Computed values

Crystal, Space group, System, Method, Photoluminescence linewidth at room temperature for recombination of a valence-band hole with the defect in charge state -1 [eV]
cubic Sc2O3, #206, "platinum replacing scandium, 24d Wyckoff site with 6 oxygen neighbors, average site–O distance 2.12 Å", DD-RSH-CAM, 0.68